Calculated properties

Formula & Space group & Case & Functional & Remark & Result \\
\hline
RuCo3NiSi10 & Cm & at 12 GPa & DFT (r2SCAN) & - & average volume per atom 12 Å³ per atom \\
trigonal GaAlN$_{2}$ & P3m1 & - & DFT (PBE) & - & a 3.166 Å; c 15.52 Å; crystal density 4.612 g cm⁻³; ⟨d$_{NN}$⟩ 1.923 Å; shortest Ga–X distance (X in the first shell) 1.951 Å; maximum distance from Ga to its first-shell neighbors 1.982 Å \\
monoclinic BaPbSn$_{2}$S$_{4}$ & C2/m & ε$_{biax}$ = +0.5% in the (010) plane & MACE-MPA-0 (machine-learned potential) & - & average volume per atom 28 Å³ per atom \\
trigonal Pb$_{3}$SiC$_{2}$ & P3m1 & - & DFT (PBEsol) & doubtful: it includes the strain energy of another functional's geometry & enthalpy of formation 0.8 eV per atom \\
hexagonal IrCo & P6$_{3}$/mmc & ε$_{biax}$ = +1.2% in the (0001) plane & DFT-LDA & not the ground state & N(E) within ~0.2 eV of E$_{F}$ 1.486 states/eV per atom; average Fermi velocity 3.039 10⁵ m/s; electron spin polarization in an energy window around E$_{F}$ -3.47 %; maximum site-projected spin moment 1.389 μ_B \\
orthorhombic GeSi$_{3}$C$_{4}$ & Pmm2 & - & r2SCAN+D3(BJ) & - & theoretical minimum direct band gap 1.806 eV \\
tetragonal WIr & P4/mmm & - & DFT (PBE) & - & N(E) within ~0.2 eV of E$_{F}$ 0.442 states/eV per atom; average Fermi velocity 7.747 10⁵ m/s \\
GeSnS$_{2}$Se$_{2}$ & - & freestanding sheet, +1.2% uniaxial strain along the shortest lattice vector & GLLB-SC & - & electron effective mass 0.36 m0 \\
orthorhombic Ru$_{2}$Cl$_{3}$Br$_{3}$ & Amm2 & (001) plane strained biaxially by +2.4%, remaining dimensions unchanged & DFT (PBE) & - & N(E) within ~0.2 eV of E$_{F}$ 0.861 states/eV per atom \\
TiNb3Li4 & Im-3m & -3% biaxial strain in the (111) plane, other dimensions held & MACE-MPA-0 (machine-learned potential) & - & minimum optical phonon frequency ω$_{min}$ at the Γ point (imaginary modes negative) 50.17 1/cm \\
orthorhombic NiSn & Pnma & under uniaxial strain of -2.25% in the [001] direction & DFT (PBEsol) & without LO-TO splitting & ω$_{max}$(Γ) 223 1/cm \\
beta-Sn$_{3}$N$_{4}$ & - & relaxed from P63 & r2SCAN+D3(BJ)+SOC & - & energy difference ΔE with respect to the P63/m phase 0.00 meV/atom \\